We ran DFT (r2SCAN) on AlAg4 in C2/m and found that its mean distance from the Al site to its 12 nearest neighbours is 2.867 Å. When Al2Ni3Co in P2/m is calculated with DFT (r2SCAN), the mean distance from the Al site to its 12 nearest neighbours is 2.554 Å. When AlPd5 in C2/m is calculated with DFT (r2SCAN), the mean distance from the Al site to its 12 nearest neighbours is 2.741 Å.